Simulation summary

1. CHCHCHCC + O → CCHCHCC + OH reaction with all species adsorbed on Ru(10-11): rev-vdW-DF2 C–H distance in the transition state, breaking bond 1.38 angstrom, H-O bond length in the transition state (forming bond) 1.21 angstrom, imaginary frequency of the transition state (magnitude, rigid slab) 1384 cm⁻¹, net adsorbate charge at the transition state from Bader analysis -1.75 e, zero-point energy correction to the forward activation energy -0.14 eV
2. gaseous HfMe⁺, singlet, cation of: methylhafnium: B2GP-PLYP-D3(BJ)//ωB97X-D3(BJ) E(triplet) − E(singlet) 0.26 eV
3. non-polar orthorhombic (Pbcn) HfO2 with Zr on 75% of the cation sites, with the dopants filling adjacent cation planes in turn, normal to the polar phase's a axis, unstrained Zr24Hf8O64 supercell: HSE06 on r2SCAN+rVV10 geometries calculated VBM–CBM gap (counting any defect levels) 6.2 eV
4. InGaZnO4 in the amorphous phase, O atom (bonded to 2 In and 1 Ga; 3.51 Å from the defect) at an O vacancy holding two H (charge 0; as two H on metals; the missing O was bonded to 3 In and 1 Zn; nearest metals In at 1.8 Å, Zn at 2.0 Å, In at 2.2 Å, In at 2.6 Å and Ga at 3.5 Å): HSE06 on r2SCAN geometries (remark: such values missed their lab check; a learned potential made the glass; includes a lasting rearrangement of the glass) NQCC C_Q for ¹⁷O 6.09 MHz
5. alpha-quartz silicon dioxide, oxygen vacancy (V_O), charge +1, spin 1/2, about C1 symmetry, nucleus: O with 2 Si at 1.61 to 1.62 Å, 1.62 Å from the atom with the most spin, the 3rd highest in isotropic coupling's size of 3 such: PBEsol on HSE06 geometries (remark: this charge is never the stable one) ¹⁷O hyperfine coupling (Axx + Ayy + Azz)/3 -53.2 MHz, A_dip(¹⁷O) (A∥ = A_iso + 2A_dip) -12.5 MHz, ¹⁷O quadrupolar coupling constant CQ -4.90 MHz, atomic spin population (Voronoi partitioning) 0.079 electrons
6. an isolated pair of neutral Y and Ru atoms, lowest electronic state found, relative to the separate atoms: scalar-relativistic PBE0 (remark: not checked against measurements) interaction potential at an internuclear distance of 0.7 Å 838.9 eV, interaction potential at an internuclear distance of 0.8 Å 509.2 eV, interaction potential at an internuclear distance of 0.9 Å 304.6 eV, interaction potential at an internuclear distance of 1 Å 181.4 eV, interaction potential at an internuclear distance of 1.1 Å 108.3 eV, interaction potential at an internuclear distance of 1.2 Å 64.09 eV
7. C2H4 adsorbed on the Mo (111) facet: r2SCAN+rVV10//rev-vdW-DF2 (remark: the same calculation in rev-vdW-DF2 missed its lab check) energy of adsorption (negative = exothermic) -1.79 eV, E_f (vs. CH4(g), H2(g)) 0.82 eV
8. the gas-phase dissociative electron attachment e⁻ + O2CH → HCO + O⁻, parent molecule: the neutral radical of the formato ligand: ωB97M-V//ωB97X-D3(BJ) (remark: not checked against measurements) thermodynamic threshold energy at 0 K 2.80 eV
9. nickel monoaluminide (space group #221), sodium diffusion by exchange with a vacancy, Ni sublattice, paired with V_Ni, rich limits at the elemental references or the onset of spontaneous vacancy formation, other compounds not considered: PBEsol on r2SCAN geometries (remark: the same calculation in r2SCAN missed its lab check; an upper bound; diffusion in real samples may be far faster) Ni-rich activation energy for diffusion via equilibrium vacancies 3.74 eV, Al-rich activation energy for diffusion via equilibrium vacancies 2.63 eV
10. gas-phase reaction SnF(OH)3 → Sn(OH)3 + F: ωB97M(2)//PBE0-D3(BJ) bond dissociation enthalpy (BDE) at 298 K 472.5 kJ/mol
11. copper, iridium substitutional (Ir_Cu): DFT (PBEsol) (remark: this method missed its lab check) diagonal component of the isotropic elastic dipole tensor, P11 = P22 = P33 (positive for lattice expansion) 3.9 eV
12. gas-phase reaction TeMe(CF3) → TeMe + CF3: a collision-limit estimate on CCSD(T)//PBE0-D3(BJ) (remark: not checked against measurements; spin-orbit coupling is treated only roughly) log10 of the upper limit to the high-pressure-limit rate constant (s⁻¹) at 200 °C -6.0, log10 of the upper limit to the high-pressure-limit rate constant (s⁻¹) at 300 °C -1.8, log10 of the upper limit to the high-pressure-limit rate constant (s⁻¹) at 400 °C 1.1
13. (11-22) TB in WC-type TaN: DFT (PBEsol) (remark: not checked against measurements) separation energy 3.98 J m⁻²
14. AgSr (space group #62), structure optimized with r2SCAN, axes chosen so that a > c > b: r2SCAN+SOC + Boltzmann transport with a constant relaxation time (remark: the same calculation in r2SCAN missed its lab check on Hall coefficients for a constant mean free path) low-field Hall coefficient R0 for H ∥ a at T = 295 K 3.66 ×10⁻¹⁰ m³/C, ordinary Hall coefficient for B ∥ b and ωcτ ≪ 1 at 295 K (RH < 0 for electrons) -2.08 ×10⁻¹⁰ m³/C, ordinary Hall resistivity per unit field ρH/B at 295 K for weak B along c (negative for electron-like conduction) 1.52 ×10⁻¹⁰ m³/C, ordinary ⟨RH⟩ (295 K, B → 0, orientation average) 1.03 ×10⁻¹⁰ m³/C
15. layered hexagonal Al0.67Sc0.33N (layers constrained to be planar) doped with 12.5% Zn on the cation sublattice and charge-compensated by 4.17% vacancies on the N sublattice, stress-free, Al26Sc16Zn6N46 SQS supercell, one configuration: DFT-LDA (remark: not checked against measurements) E − Ewz 9.7 meV per formula unit
16. amorphous HfO2 with 6.7 OH/nm², reaction HfCl4 → HfCl3* + Cl* at a full inhibitor layer of aniline (bound by aniline + OH* → C6H6N* + H2O; 4.2 per nm²), 1.19 nm² periodic slab model: rev-vdW-DF2//r2SCAN+rVV10 (remark: not checked against measurements; one patch of a glass that a learned potential made; other bonds change too) final-state energy with products adsorbed, relative to reactants at infinite separation 1.16 eV
17. hydroxylated monoclinic ZrO2(-111), with 4.5 bridging OH per nm², MoO2Cl2 adsorbed on a full inhibitor layer of acetic acid (bound by AcOH + OH* → C2H3O2* + H2O; 4.5 per nm²), 1.33 nm² cell: transition-state theory on ωB97M-V//r2SCAN+rVV10 (remark: not checked against measurements; with estimated vibrations) Arrhenius E_des for intact molecular desorption at 400 °C 1.97 eV, log10 of the rate coefficient for molecular desorption in s⁻¹ at 250 °C -0.3, log10 of the rate coefficient for molecular desorption in s⁻¹ at 400 °C 3.9, log10 of the rate coefficient for molecular desorption in s⁻¹ at 550 °C 6.6
18. product complex of the gas-phase ligand exchange TaCl5 + Al(N(CH3)2)3 → Ta(N(CH3)2)Cl4 + Al(N(CH3)2)2Cl, spin-zero state: r2SCAN-D4//ωB97X-D3(BJ) (remark: not checked against measurements) H − H(separated reactants) at 298 K -208.5 kJ/mol
19. gas-phase dissociative electron attachment e⁻ + InMe2(StBu) → InMe(StBu)⁻ + CH3: r2SCAN-D4//ωB97X-D3(BJ) (remark: not checked against measurements) thermodynamic threshold energy at 0 K 0.58 eV
20. w-ZnO:Be with Be at 25% of cation sites, (0001) growth plane, +3% biaxial strain, disorder represented by a single quasi-random Zn36Be12O48 supercell: r2SCAN+rVV10 mean Z* of Zn normal to the c axis 2.07 e, mean Z*33 of Zn (3 ∥ c) 2.13 e, mean Z* of Be normal to the c axis 1.97 e, mean Z*33 of Be (3 ∥ c) 1.94 e, mean Z* of O normal to the c axis -2.04 e, mean Z*33 of O (3 ∥ c) -2.08 e
21. amorphous phase of In-Ga-Zn-O with 3:1:1 cation stoichiometry, O atom (bonded to 3 In; 3.05 Å from the defect) at an O vacancy (charge +2; the missing O was bonded to 4 In; nearest metals In at 2.3 Å, In at 2.4 Å, In at 2.5 Å, In at 2.6 Å and In at 3.6 Å): r2SCAN meta-GGA (remark: not checked against measurements; a learned potential made the glass; without the cell's charged background, about 0.2 eV higher per unit of positive charge; with the core hole its sign may differ) initial-state ΔBE(O 1s) vs. the O mean in the defect-free film 0.15 eV, initial-state ΔBE(O 1s) vs. the same atom without the defect 0.27 eV
22. reaction NHNH* → 2 NH* on Mo/N-terminated β-Mo2N(001): rev-vdW-DF2 (remark: this method missed its lab check) intrinsic activation energy of the surface step, from the adsorbed reactant 1.15 eV, saddle-point energy with respect to the gaseous reactant -2.46 eV
23. bare (010) surface of NiSi (space group Pnma, b < a and b < c), surface Ni atom (bonded to H and 4 Si, and to B of the adsorbate; 0.2 Å above the adsorbate-free surface's top heavy atom) beside reacted B2H6 (split into B2H5 (on Ni and Si) and H (on Si)), areal coverage of 0.89 per square nanometer: r2SCAN ΔSCF on r2SCAN+rVV10 geometries (remark: its lab check passed, but had no case like this; the thin slab distorts; the surface is metastable, as it has a lower form; other products may be lower) EB(Ni 2p3/2) − EB(substrate Ni 2p3/2) -0.66 eV, initial-state Ni 2p3/2 chemical shift referenced to the substrate signal -0.73 eV, final-state (screening) contribution to the Ni 2p3/2 binding energy shift from the substrate line 0.07 eV
24. free-standing (-111) slab of monoclinic (P21/c) Hf0.5Zr0.5O2 with 4 cation layers, bare, with alternating planes of hafnium and zirconium: r2SCAN+rVV10 (remark: not checked against measurements) surface stress along the 6.73 Å cell edge (tensile positive) 3.79 N/m, surface stress τ transverse to the 6.73 Å unit-cell edge (τ > 0 tensile) 2.30 N/m, shear surface stress along the 6.73 Å cell edge (absolute value) 0.12 N/m